Crystal  Symmetry  Case  Functional  Remark  Result
monoclinic HfO2  P21/c  complex of Sn substituting for Hf and a native O interstitial, charge +1, spin 1/2, about C1 symmetry, nucleus: O with 1 O at 1.37 Å and 2 Hf at 2.16 to 2.55 Å, part of the defect and with the most spin  r2SCAN on HSE06 geometries  the sign means little, as η is near 1  e²qQ/h for ¹⁷O 13.5 MHz
alpha-quartz SiO2  P3221  complex of Hf substituting for Si and a Cu interstitial defect, charge +2, spin 1/2, about C1 symmetry, nucleus: O with 2 Si at 1.62 to 1.65 Å, 2.61 Å from the atom with the most spin  r2SCAN on HSE06 geometries  -  e²qQ/h for ¹⁷O -4.64 MHz; local spin population from Voronoi analysis 0.016 electrons
α-Al2O3  R-3c  Tc substituting for Al, charge 0, spin 1, about C1 symmetry, nucleus: O with 3 Al at 1.83 to 1.98 Å and 1 Tc at 2.00 Å, 2.0 Å from the atom with the most spin  r2SCAN on HSE06 geometries  -  e²qQ/h for ¹⁷O 2.60 MHz; local spin population from Voronoi analysis 0.090 electrons
monoclinic ZrO2  P21/c  Sc on Zr's site next to interstitial H, charge +1, spin 1/2, about C1 symmetry, nucleus: O with 3 Zr at 2.06 to 2.15 Å, 2.74 Å from the atom with the most spin  r2SCAN on HSE06 geometries  a lower, rearranged state exists  e²qQ/h for ¹⁷O 0.93 MHz; local spin population from Voronoi analysis 0.058 electrons
zircon-type HfSiO4  -  Co substituting for Hf, charge -1, spin 2, about C2v symmetry, nucleus: O with 1 Si at 1.63 Å, 1 Co at 2.03 Å and 1 Hf at 2.23 Å, 2.03 Å from the atom with the most spin, mean of 2 alike  PBEsol on HSE06 geometries  the sign means little, as η is near 1  e²qQ/h for ¹⁷O 2.55 MHz
ordered Hf0.5Zr0.5O2  Pc  complex of La substituting for Zr and W substituting for Hf, polar orthorhombic phase, Hf and Zr in alternate (001) planes, charge -2, spin 3/2, about C1 symmetry, nucleus: O with 1 Hf at 2.03 Å and 2 Zr at 2.04 to 2.15 Å, 2.85 Å from the atom with the most spin  DD-PBE0 on HSE06 geometries  the sign means little, as η is near 1  e²qQ/h for ¹⁷O 0.88 MHz
Mg1 O1  Fm-3m  complex of B substituting for Mg and Sc substituting for Mg, charge +1, spin 1/2, about Cs symmetry, nucleus: O with 6 Mg at 2.09 to 2.12 Å, 2.99 Å from the atom with the most spin  r2SCAN on HSE06 geometries  -  e²qQ/h for ¹⁷O 0.47 MHz; local spin population from Voronoi analysis 0.002 electrons
cubic Y2O3  Ia-3  complex of Si substituting for Y and an O vacancy defect, charge +2, spin 1/2, on the Y site with 6 O at a mean 2.28 Å, about C1 symmetry, nucleus: O with 1 Si at 1.68 Å and 3 Y at 2.51 to 2.80 Å, 4.21 Å from the atom with the most spin  r2SCAN on HSE06 geometries  -  e²qQ/h for ¹⁷O -3.95 MHz; local spin population from Voronoi analysis 0.029 electrons